[rSCAN] PtSSe, freestanding sheet, bilayer, 180° twist, Se on top of Se (remark: doubtful): electron affinity (EA) = 5.37 eV
[r2SCAN] CuPt-ordered In₂AsSb: electronic DOS in a window of about ±0.4 eV centered on the Fermi energy = 0.054 states/eV per atom
[MACE-MPA-0 (machine-learned potential)] HfSn₃Se₄S₄ (No. 160), 1:1 superlattice: incompressibility = 32 GPa
[LDA] RhPt (No. 123), 1:1 superlattice: out-of-plane (c-axis) ρλ product = 3.178 10⁻¹⁶ Ω m²